Computed values

formula & symmetry & case & method & red-green coordinate a* minus yellow-blue coordinate b* \\
\hline
NaCaAl₄ & No. 216 & wavelength: 633, thickness: 10 & PBEsol & 11 \\
CaZn₂Ge₂ & No. 139 & - & r2SCAN & 6 \\
Ni4Zn3Ge5 & P-43m & wavelength: 633, thickness: 10 & PBEsol & -9 \\
KTlC4 & P-3m1 & - & r2SCAN & -15 \\
CaMgAl₄ & No. 216 & - & r2SCAN & 0.00 \\
BaPd₂Ge₂ & No. 139 & wavelength: 633, thickness: 10 & PBEsol & -13 \\
Mg₂Pd₂Sn & No. 166 & wavelength: 633, thickness: 10 & PBEsol & 7 \\
KIrB & No. 129 & wavelength: 633, thickness: 10 & PBEsol & -3 \\